DFT results

Rh(111) (clean surface), surface Rh atom (bonded to 9 Rh, and to N of the adsorbate; 0.1 Å above the adsorbate-free surface's top heavy atom; one of 3 alike) beside adsorbed atomic N, 1.01 nm⁻² coverage; PBEsol ΔSCF on r2SCAN+rVV10 geometries; Rh 3d5/2 binding energy (referenced to the Fermi level, calibrated to one measured line) 307.25 eV; binding energy offset of the rhodium 3d5/2 photoemission peak from the substrate's own peak 0.03 eV